DFT results

compound	case	functional	remark	⁶⁷Zn quadrupole coupling constant (C_Q) [MHz]	ηQ
low-density amorphous InGaZnO4 (5.53 g/cm³)	Zn atom (bonded to 4 O; 3.74 Å from the defect) at an O vacancy holding two H (charge +2; as one H on metal and a hydroxyl; the missing O was bonded to 2 In and 1 Zn; nearest metals In at 2.1 Å, In at 2.1 Å, Zn at 2.6 Å, Zn at 3.6 Å and Zn at 3.6 Å)	r2SCAN	such values missed their lab check; a learned potential made the glass	26.7	0.32